{"compound": "Li2GeVO5", "space_group": "P4/nmm", "method": "r2SCAN", "bulk modulus [GPa]": 104}